Ga3AlSb2As2 in P-4m2 was studied in SevenNet-l3i5 (machine-learned potential), where its lowest optical-branch frequency at the BZ center (negative for an imaginary mode) equals 53.85 cm^-1.

Within DFT (PBEsol), orthorhombic GaInPSb in #25 (+1.6% isotropic strain within the (010) plane) is found to have a lowest optical-branch frequency at the BZ center (negative for an imaginary mode) of 55.58 cm^-1.

Within MACE-MPA-0 (machine-learned potential), triclinic Hf4La2LiNaO12 in #1 is found to have a lowest optical-branch frequency at the BZ center (negative for an imaginary mode) of 66.93 cm^-1.

Within MACE-MPA-0 (machine-learned potential), tetragonal O2SeV2 in #139 is found to have a lowest optical-branch frequency at the BZ center (negative for an imaginary mode) of -66.32 cm^-1.

tetragonal Ca2CuGaSe4 in #121 was studied in PBEsol+D3(BJ), where its lowest optical-branch frequency at the BZ center (negative for an imaginary mode) equals 38.40 cm^-1.

Within PET-OMAD-S (machine-learned potential), an atomically thin sheet of Bi2GeTe4 (+0.5% in-plane biaxial strain) is found to have a lowest optical-branch frequency at the BZ center (negative for an imaginary mode) of 29.00 cm^-1.

trigonal Cd2MgNiO4 in #156 was studied in SevenNet-0 (machine-learned potential), where its lowest optical-branch frequency at the BZ center (negative for an imaginary mode) equals 43.38 cm^-1.

Within SevenNet-0 (machine-learned potential), tetragonal Ge2NiRu in #123 is found to have a lowest optical-branch frequency at the BZ center (negative for an imaginary mode) of -59.56 cm^-1.